Calculated properties

According to DFT (r2SCAN), the (310) monoclinic HfZr₂O₆ surface in No. 14 has a surface energy γ of 1.50 J m-2.